| Formula | System | Functional | Remark | Result |
|---|---|---|---|---|
| amorphous indium gallium oxide with an atomic In:Ga ratio of 1:1 | O atom (neighbours Ga at 1.88 Å (which has 4 O), Ga at 1.98 Å (5 O), In at 2.20 Å (5 O), In at 2.61 Å (5 O); 2.25 Å from the defect) at an O vacancy (charge 0; the missing O was bonded to 3 In and 1 Ga; nearest metals In at 1.7 Å, In at 2.0 Å, In at 2.4 Å, Ga at 2.4 Å and Ga at 3.4 Å) | HSE06 on r2SCAN geometries | such values missed their lab check; a learned potential made the glass | nuclear quadrupole coupling constant C_Q of ¹⁷O 4.09 MHz; quadrupolar asymmetry parameter ηQ 0.50 |
| bare MgO(100) | F atom (bonded to Mo; one of 2 alike) of intact adsorbed MoF6, coverage 0.71 per nm² | PBEsol ΔSCF on r2SCAN+rVV10 geometries | its lab check passed, but had no case like this; a bond of the surface opens; less sure, as electrons probably drifted into a level that the hole pulls down | F 1s core-level binding energy (CLBE, from the surface's pre-adsorption vacuum level, aligned to one measured peak) 689.15 eV |
| O-decorated As vacancy near the Al2O3 interface on the As-terminated GaAs(001) surface | depth 0.7 Å in the GaAs, upper As-terminated (001) face against Al2O3, interface 1 | HISS | one site in one model; shallow levels aren't counted | stable charge state at the VBM of GaAs 1 e; q(EF = E_CBM), GaAs -1 e |
| reaction Ru(Cp)* + O* → Ru(cyclo[CCHCHCHCH])* + OH* on Ru(0001) | - | harmonic transition-state theory on rev-vdW-DF2 | this method missed its lab check on barriers; an adsorbate's ring lies on the surface, and has nearly left its metal | common logarithm of the rate constant of the back reaction in s⁻¹ per site, at 300 °C and unit coverages 2.4 |